Computed values

clean nickel (111) surface, ordered monolayer of the phosphonic acid C11H25O3P (R-PO(OH)2 → RPO3H* + ½ H2, R = undecyl), surface density 3.85 molecules per nm², 1 in each cell
functional: BEEF-vdW on rev-vdW-DF2 geometries
remark: not checked against measurements; uncertain by about 0.2 μB
coating-induced spin moment change of the ferromagnetic slab: 0.2 μB per molecule